DFT results

Formula  Space group  System  Method  Remark  Result
Ni8PtCo4  #12  (110)-oriented surface, 9.6 Å thin film  DFT-r2SCAN  -  avg. NN distance r_NN 2.396 Å; vertical distance between the film's topmost and bottommost nuclei 8.979 Å; minimum nearest-neighbour distance 2.318 Å
WNiO4  #14  (010)-oriented surface, 4.7 Å thin film  DFT-r2SCAN  -  avg. NN distance r_NN 1.836 Å; vertical distance between the film's topmost and bottommost nuclei 4.742 Å; minimum nearest-neighbour distance 1.758 Å
WCrN2  #160  (11-20)-oriented surface, 7.1 Å thin film  DFT-r2SCAN  not the ground state  avg. NN distance r_NN 2.034 Å; vertical distance between the film's topmost and bottommost nuclei 6.098 Å; minimum nearest-neighbour distance 1.934 Å
Sn2Cu  #62  (100)-oriented surface, 8.0 Å thin film  DFT-r2SCAN  -  avg. NN distance r_NN 2.649 Å; vertical distance between the film's topmost and bottommost nuclei 6.700 Å; minimum nearest-neighbour distance 2.573 Å
GeTe2  #122  (110)-oriented surface, 12.3 Å thin film  DFT-PBEsol  -  avg. NN distance r_NN 2.679 Å; vertical distance between the film's topmost and bottommost nuclei 10.45 Å; minimum nearest-neighbour distance 2.605 Å
In4Bi  C2/m  (001) surface, 5.5 Å film  DFT-PBEsol  -  avg. NN distance r_NN 3.107 Å; vertical distance between the film's topmost and bottommost nuclei 3.846 Å; minimum nearest-neighbour distance 3.065 Å
rocksaline MoMgN2  -  (11-20)-oriented surface, 7.2 Å thin film  DFT-r2SCAN  -  avg. NN distance r_NN 2.006 Å; vertical distance between the film's topmost and bottommost nuclei 5.845 Å; minimum nearest-neighbour distance 1.865 Å
Rh4NiIn5  P4/mmm  (110) surface, 8.8 Å film  DFT-r2SCAN  -  avg. NN distance r_NN 2.699 Å; vertical distance between the film's topmost and bottommost nuclei 7.027 Å; minimum nearest-neighbour distance 2.582 Å
Cu4Pt2Co  #71  (010)-oriented surface, 5.4 Å thin film  DFT-r2SCAN  -  avg. NN distance r_NN 2.506 Å; vertical distance between the film's topmost and bottommost nuclei 3.765 Å; minimum nearest-neighbour distance 2.485 Å
InPt2Mg  -  (100)-oriented film, ~8 Å slab cut parallel to {110} of the tetragonal parent structure, with Al occupying the outermost In sites  DFT-PBEsol  -  avg. NN distance r_NN 2.675 Å; thickness t measured between outermost atomic centres 6.520 Å; substituent–host NN distance in the slab 2.569 Å
GaInSe3  #11  2D sheet, N = 3 layers  rVV10  -  avg. NN distance r_NN 2.517 Å; thickness t measured between outermost atomic centres 13.79 Å; mean interlayer d-spacing 5.219 Å
Zr3O2  #167  (10-11)-oriented surface, 9.2 Å thin film  DFT-r2SCAN  -  avg. NN distance r_NN 2.189 Å; vertical distance between the film's topmost and bottommost nuclei 8.124 Å; minimum nearest-neighbour distance 2.091 Å
Pt7Ni2  -  (11-20) film, about 7 Å thick ({211} on the underlying cubic axes), with Ir for the outermost Pt  DFT-PBEsol  -  avg. NN distance r_NN 2.546 Å; thickness t measured between outermost atomic centres 5.788 Å; substituent–host NN distance in the slab 2.476 Å
ceria (CeO2)  #225  (311)-oriented surface, 9.8 Å thin film  DFT-HSE06  -  avg. NN distance r_NN 2.182 Å; vertical distance between the film's topmost and bottommost nuclei 8.678 Å; minimum nearest-neighbour distance 1.986 Å
Ru2LaGeN  #63  (100)-oriented surface, 5.9 Å thin film  DFT-r2SCAN  -  avg. NN distance r_NN 2.145 Å; vertical distance between the film's topmost and bottommost nuclei 4.155 Å; minimum nearest-neighbour distance 1.800 Å
CuPd8  -  (110)-oriented film, around 12 Å thick, {100} surface in the parent cubic setting, substitutional Pt on the outermost Pd sites  DFT-PBEsol  -  avg. NN distance r_NN 2.673 Å; thickness t measured between outermost atomic centres 9.554 Å; substituent–host NN distance in the slab 2.663 Å
WP2  #36  (100)-oriented surface, 4.7 Å thin film  DFT-r2SCAN  -  avg. NN distance r_NN 2.247 Å; vertical distance between the film's topmost and bottommost nuclei 3.230 Å; minimum nearest-neighbour distance 2.143 Å
GaCuMn  #189  (10-10)-oriented surface, 8.1 Å thin film  DFT-r2SCAN  -  avg. NN distance r_NN 2.534 Å; vertical distance between the film's topmost and bottommost nuclei 6.352 Å; minimum nearest-neighbour distance 2.483 Å
HfRhNiZn  I-4m2  (100) surface, 10.1 Å film  DFT-r2SCAN  -  avg. NN distance r_NN 2.608 Å; vertical distance between the film's topmost and bottommost nuclei 8.417 Å; minimum nearest-neighbour distance 2.527 Å
PdAsO4  #109  (110)-oriented surface, 4.6 Å thin film  DFT-r2SCAN  -  avg. NN distance r_NN 1.794 Å; vertical distance between the film's topmost and bottommost nuclei 4.128 Å; minimum nearest-neighbour distance 1.717 Å
In2Au5Sb2  #164  (10-10)-oriented surface, 14.2 Å thin film  DFT-r2SCAN  -  avg. NN distance r_NN 2.792 Å; vertical distance between the film's topmost and bottommost nuclei 12.78 Å; minimum nearest-neighbour distance 2.739 Å
InCuSTe  #9  (010)-oriented surface, 12.4 Å thin film  DFT-HSE06  -  avg. NN distance r_NN 2.420 Å; vertical distance between the film's topmost and bottommost nuclei 10.91 Å; minimum nearest-neighbour distance 2.239 Å
Ni2LaBaAs2  #164  (11-20)-oriented surface, 6.2 Å thin film  DFT-r2SCAN  -  avg. NN distance r_NN 2.587 Å; vertical distance between the film's topmost and bottommost nuclei 4.617 Å; minimum nearest-neighbour distance 2.298 Å
WSiC2  #160  (11-20)-oriented surface, 7.7 Å thin film  DFT-r2SCAN  -  avg. NN distance r_NN 1.888 Å; vertical distance between the film's topmost and bottommost nuclei 6.514 Å; minimum nearest-neighbour distance 1.796 Å
Cu4NiPtCo2  #156  (11-20)-oriented surface, 3.8 Å thin film  DFT-r2SCAN  -  avg. NN distance r_NN 2.382 Å; vertical distance between the film's topmost and bottommost nuclei 2.658 Å; minimum nearest-neighbour distance 2.171 Å
GaNaSi  #194  (11-20)-oriented surface, 6.1 Å thin film  DFT-r2SCAN  -  avg. NN distance r_NN 2.565 Å; vertical distance between the film's topmost and bottommost nuclei 4.697 Å; minimum nearest-neighbour distance 2.294 Å
NiFe3  #166  (0001)-oriented surface, 4.8 Å thin film  DFT-r2SCAN  -  avg. NN distance r_NN 2.355 Å; vertical distance between the film's topmost and bottommost nuclei 3.810 Å; minimum nearest-neighbour distance 2.314 Å
LaNiAgSi2  P4/nmm  (100) surface, 6.3 Å film  DFT-r2SCAN  -  avg. NN distance r_NN 2.507 Å; vertical distance between the film's topmost and bottommost nuclei 4.219 Å; minimum nearest-neighbour distance 2.258 Å
Bi2NbCaO8  #65  (010)-oriented surface, 7.1 Å thin film  DFT-r2SCAN  -  avg. NN distance r_NN 2.036 Å; vertical distance between the film's topmost and bottommost nuclei 6.705 Å; minimum nearest-neighbour distance 1.850 Å
NiMgO3  #62  (001)-oriented surface, 4.9 Å thin film  DFT-r2SCAN  -  avg. NN distance r_NN 1.853 Å; vertical distance between the film's topmost and bottommost nuclei 4.069 Å; minimum nearest-neighbour distance 1.763 Å
Bi2S2Se  #71  (010)-oriented surface, 13.8 Å thin film  DFT-HSE06  -  avg. NN distance r_NN 2.710 Å; vertical distance between the film's topmost and bottommost nuclei 11.04 Å; minimum nearest-neighbour distance 2.598 Å
Zn2NI  #62  (100)-oriented surface, 9.5 Å thin film  DFT-HSE06  -  avg. NN distance r_NN 2.113 Å; vertical distance between the film's topmost and bottommost nuclei 9.181 Å; minimum nearest-neighbour distance 1.811 Å